Calculations on tetragonal Al₂ZnRh₄Y (P4/mmm) with r2SCAN yield a volume-specific absorption cross-section σ_abs/V of a small sphere in H₂O (400–700 nm) of 15 μm²/μm³ and a volume-specific absorption cross-section σ_abs/V of a small sphere in H₂O (700–1350 nm) of 5.1 μm²/μm³.

With r2SCAN, we obtain for tetragonal Mn₃Cr₂Ti (P4/mmm) a volume-specific absorption cross-section σ_abs/V of a small sphere in H₂O (400–700 nm) of 14 μm²/μm³ and a volume-specific absorption cross-section σ_abs/V of a small sphere in H₂O (700–1350 nm) of 7.7 μm²/μm³.

With r2SCAN, we obtain for tetragonal AgYSb₂ (P4/nmm) a volume-specific absorption cross-section σ_abs/V of a small sphere in H₂O (400–700 nm) of 14 μm²/μm³ and a volume-specific absorption cross-section σ_abs/V of a small sphere in H₂O (700–1350 nm) of 6.4 μm²/μm³.

Calculations on monoclinic La₄As₂N₂Se (C2/m) with r2SCAN+rVV10 yield a volume-specific absorption cross-section σ_abs/V of a small sphere in H₂O (400–700 nm) of 5.6 μm²/μm³ and a volume-specific absorption cross-section σ_abs/V of a small sphere in H₂O (700–1350 nm) of 1.4 μm²/μm³.

With r2SCAN, we obtain for cubic IrCeRa₂O₆ (Fm3̄m) a volume-specific absorption cross-section σ_abs/V of a small sphere in H₂O (400–700 nm) of 8.1 μm²/μm³ and a volume-specific absorption cross-section σ_abs/V of a small sphere in H₂O (700–1350 nm) of 4.6 μm²/μm³.

Calculations on CaAu2Al5 (Immm) with r2SCAN yield a volume-specific absorption cross-section σ_abs/V of a small sphere in H₂O (400–700 nm) of 9.6 μm²/μm³ and a volume-specific absorption cross-section σ_abs/V of a small sphere in H₂O (700–1350 nm) of 4.7 μm²/μm³.

Calculations on rhombohedral Sn₂Ag₄Se₅ (R3̄m) with r2SCAN+rVV10 yield a volume-specific absorption cross-section σ_abs/V of a small sphere in H₂O (400–700 nm) of 12 μm²/μm³ and a volume-specific absorption cross-section σ_abs/V of a small sphere in H₂O (700–1350 nm) of 8.2 μm²/μm³.

With r2SCAN, we obtain for orthorhombic Ga₃AgY₂ (Fmmm) a volume-specific absorption cross-section σ_abs/V of a small sphere in H₂O (400–700 nm) of 18 μm²/μm³ and a volume-specific absorption cross-section σ_abs/V of a small sphere in H₂O (700–1350 nm) of 6.4 μm²/μm³.

With r2SCAN, we obtain for tetragonal ZnPd₂Zr₃ (P4mm) a volume-specific absorption cross-section σ_abs/V of a small sphere in H₂O (400–700 nm) of 15 μm²/μm³ and a volume-specific absorption cross-section σ_abs/V of a small sphere in H₂O (700–1350 nm) of 5.0 μm²/μm³.

With r2SCAN+rVV10, we obtain for monoclinic Y₄SbTeSe₂ (P2/m) a volume-specific absorption cross-section σ_abs/V of a small sphere in H₂O (400–700 nm) of 20 μm²/μm³ and a volume-specific absorption cross-section σ_abs/V of a small sphere in H₂O (700–1350 nm) of 16 μm²/μm³.

With r2SCAN, we obtain for SrCa2Pd7B2 (R-3m) a volume-specific absorption cross-section σ_abs/V of a small sphere in H₂O (400–700 nm) of 22 μm²/μm³ and a volume-specific absorption cross-section σ_abs/V of a small sphere in H₂O (700–1350 nm) of 5.1 μm²/μm³.

Calculations on orthorhombic IrCaGe (Pnma) with r2SCAN yield a volume-specific absorption cross-section σ_abs/V of a small sphere in H₂O (400–700 nm) of 18 μm²/μm³ and a volume-specific absorption cross-section σ_abs/V of a small sphere in H₂O (700–1350 nm) of 6.9 μm²/μm³.

Calculations on tetragonal Rh₂LaGe₂ (I4/mmm) with r2SCAN yield a volume-specific absorption cross-section σ_abs/V of a small sphere in H₂O (400–700 nm) of 17 μm²/μm³ and a volume-specific absorption cross-section σ_abs/V of a small sphere in H₂O (700–1350 nm) of 6.9 μm²/μm³.

With r2SCAN, we obtain for Ca2RhAl3 (R-3m) a volume-specific absorption cross-section σ_abs/V of a small sphere in H₂O (400–700 nm) of 24 μm²/μm³ and a volume-specific absorption cross-section σ_abs/V of a small sphere in H₂O (700–1350 nm) of 5.6 μm²/μm³.

With r2SCAN+rVV10, we obtain for orthorhombic SnCdSbAs (I2₁2₁2₁) a volume-specific absorption cross-section σ_abs/V of a small sphere in H₂O (400–700 nm) of 9.0 μm²/μm³ and a volume-specific absorption cross-section σ_abs/V of a small sphere in H₂O (700–1350 nm) of 2.8 μm²/μm³.

With r2SCAN, we obtain for ScZrPt4Si2 (Amm2) a volume-specific absorption cross-section σ_abs/V of a small sphere in H₂O (400–700 nm) of 9.8 μm²/μm³ and a volume-specific absorption cross-section σ_abs/V of a small sphere in H₂O (700–1350 nm) of 3.9 μm²/μm³.

With r2SCAN, we obtain for rhombohedral Ag₂CoRb₃H₉ (R3̄m) a volume-specific absorption cross-section σ_abs/V of a small sphere in H₂O (400–700 nm) of 7.2 μm²/μm³ and a volume-specific absorption cross-section σ_abs/V of a small sphere in H₂O (700–1350 nm) of 6.4 μm²/μm³.

Calculations on monoclinic ZnAg₃ (C2/m) with r2SCAN yield a volume-specific absorption cross-section σ_abs/V of a small sphere in H₂O (400–700 nm) of 28 μm²/μm³ and a volume-specific absorption cross-section σ_abs/V of a small sphere in H₂O (700–1350 nm) of 0.82 μm²/μm³.

Calculations on hexagonal Zn₄PtIrGe₂ (P6̄m2) with r2SCAN yield a volume-specific absorption cross-section σ_abs/V of a small sphere in H₂O (400–700 nm) of 12 μm²/μm³ and a volume-specific absorption cross-section σ_abs/V of a small sphere in H₂O (700–1350 nm) of 4.2 μm²/μm³.

Calculations on BaAgAs (P-6m2) with r2SCAN+rVV10 yield a volume-specific absorption cross-section σ_abs/V of a small sphere in H₂O (400–700 nm) of 12 μm²/μm³ and a volume-specific absorption cross-section σ_abs/V of a small sphere in H₂O (700–1350 nm) of 1.2 μm²/μm³.

Calculations on orthorhombic RhNb₄ (Fmmm) with r2SCAN yield a volume-specific absorption cross-section σ_abs/V of a small sphere in H₂O (400–700 nm) of 13 μm²/μm³ and a volume-specific absorption cross-section σ_abs/V of a small sphere in H₂O (700–1350 nm) of 2.8 μm²/μm³.

Calculations on hexagonal TaZrB₄ (P6/mmm) with r2SCAN yield a volume-specific absorption cross-section σ_abs/V of a small sphere in H₂O (400–700 nm) of 19 μm²/μm³ and a volume-specific absorption cross-section σ_abs/V of a small sphere in H₂O (700–1350 nm) of 4.5 μm²/μm³.

With r2SCAN+rVV10, we obtain for monoclinic BiGa (P2₁/m) a volume-specific absorption cross-section σ_abs/V of a small sphere in H₂O (400–700 nm) of 6.5 μm²/μm³ and a volume-specific absorption cross-section σ_abs/V of a small sphere in H₂O (700–1350 nm) of 1.4 μm²/μm³.

With r2SCAN, we obtain for MoRh5In4 (P4/mmm) a volume-specific absorption cross-section σ_abs/V of a small sphere in H₂O (400–700 nm) of 16 μm²/μm³ and a volume-specific absorption cross-section σ_abs/V of a small sphere in H₂O (700–1350 nm) of 4.7 μm²/μm³.